Computed values

r2SCAN+rVV10 gives V_Se+F near the a-Al₂O₃/1L-WSe₂ interface (1L-WSe₂ side of interface 1, defect-interface separation 1.6 Å) (remark: one site in one model; not checked against measurements) a binding energy (positive if bound) relative to interstitial F 0.1 Å into the amorphous Al2O3 (Fermi level at the CBM of monolayer WSe2) of 0.68 eV.